Hf2N2IBr (P21/m, #11) by HSE06 -> HSE06 band gap 2.21 eV
YTeCl (Pmmn, #59) by HSE06 -> HSE06 band gap 1.78 eV
LuTeCl (C2/m) by HSE06 -> HSE06 band gap 2.31 eV